DFT results

AlGaN2 [P3m1, #156] (ordered P3m1 structure with 50% unlike-atom pairs) was studied in DFT (PBEsol), where its energy relative to the P3m1 order with 25% unlike pairs equals 1.445 meV/atom.